formula; symmetry; functional; remark; top optical phonon [cm⁻¹]
TaFe4Au; F-43m; DFT (r2SCAN); "doubtful; without LO-TO splitting"; 401